WCr<sub>2</sub>PtC in P4/mmm, with the lattice vectors of WCr<sub>2</sub>PtN / MACE-MPA-0 (machine-learned potential) / compression modulus: 319 GPa
HfWN<sub>2</sub> in P-6, (10-10) in-plane biaxial strain of -0.8% / DFT (PBEsol) / mean atomic volume: 11.2 Å³/atom
MnFe<sub>8</sub>Co<sub>3</sub>Pd<sub>4</sub> in P4mm / MACE-MPA-0 (machine-learned potential) / mean atomic volume: 12.8 Å³/atom
In<sub>3</sub>Al<sub>2</sub>P<sub>3</sub>As<sub>2</sub> in R3m, -3.6% (0001) biaxial strain, out-of-plane dimension fixed / PET-OMat-S+D3(BJ) (machine-learned potential) / E<sub>strain</sub>: 34.63 meV per atom / average in-plane stress (tensile positive): -6.775 GPa